Calculated properties

Within a thermal average over PBEsol's bands (fitted to HSE06's), Be4GeO6 [No. 143] (carriers: electrons) is found to have a m*_cond (electrons, HSE06 bands) of 0.549 m₀.

A (1 1 2)-oriented surface of BaAg2Sn2 [No. 139] was studied in r2SCAN meta-GGA, where its surface energy equals 0.64 J m⁻².

Within strained cells' levels (r2SCAN, without spin-orbit coupling), ordered Mg0.5Hg0.5SnP2 [No. 82] is found to have a deformation potential constant for holes of 1.4 eV.

SrCaAlGeO6 [F-43m] was studied in r2SCAN+rVV10, from the Fermi surface, where its mean intraband plasma frequency equals 2.47 eV.